Computed values

| crystal | space group | case | method | result |
|---|---|---|---|---|
| lithium barium copper phosphide (LiBa2CuP2) | P-6m2, no. 187 | (11-20) face, 8.6 Å film | r2SCAN+D3(BJ) | surface energy 0.88 J/m² |
| Pd3Sn | I4/mmm | (100) surface, 8.1 Å film | SOGGA | work function 4.63 eV |